| formula | space group | case | functional | remark | electron effective mass [mₑ] |
|---|---|---|---|---|---|
| Sr3AsSb | Pm-3m | at 1.5 GPa | PBEsol | doubtful: the gap is so narrow that the bands may be inverted | 0.03 |
| SnCO$_4$ | Cc | - | PBEsol | - | 0.55 |
| Ga$_4$SeS$_3$ | - | isolated sheet, ΔL/L$_0$ = +1.6% along the in-plane direction orthogonal to a shortest lattice vector, other dimensions clamped | PBEsol | - | 0.19 |
| Al$_2$Ga$_2$CdMgO$_8$ | Imm2 | -2% [100] uniaxial strain | MS2 | - | 0.29 |
| barium hafnium titanium oxide Ba$_3$HfTi$_2$O$_9$ | Pmm2 | - | WC | - | 0.73 |
| hafnium zirconium oxide Hf$_3$ZrO$_8$ | Pmm2 | - | PBEsol | - | 0.94 |
| tetragonal BaSrHf2O6 | P4/mmm | +2.4% shear strain between [110] and [001] | rev-vdW-DF2 | doubtful: the result may have an error that comes from the set-up or the analysis | 0.46 |
| 2H-WSSe | P6$_3$mc | - | PBE+D3(BJ) | - | 0.47 |
| indium gallium aluminum oxide In$_2$GaAlO$_6$ | R3 | +2% [0001] uniaxial strain | PBE | - | 0.21 |
| Mg3InAlO6 | R3m | - | PBEsol | - | 0.33 |
| magnesium zinc oxide Mg$_4$ZnO$_5$ | I4/mmm | - | PBEsol | - | 0.34 |
| Ca$_5$OTe$_4$ | I4/mmm | - | PBE+D3 | - | 0.32 |
| barium zirconium titanium oxide Ba$_2$ZrTiO$_6$ | Fm-3m | -1.5% [110] uniaxial strain | AM05 | - | 0.56 |
| Sn$_4$Se$_5$S$_3$ | Cm | (010) plane strained biaxially by +1% | LAK | - | 0.37 |
| tetragonal LLTO (Ti$_2$LaLiO$_6$) | - | - | r2SCAN | doubtful | 0.66 |
| lead zirconium titanium oxide Pb$_3$ZrTi$_2$O$_9$ | P4mm | - | PBE | - | 0.99 |